Calculated properties

With PET-MAD-S 1.6 (machine-learned potential), we obtain for Ag2Au3In5 (Pm) (remark: doubtful: the cell and its end members may not have kept one structure) an energy of mixing from AgIn and AuIn in the Pm structure of -23.13 meV/atom.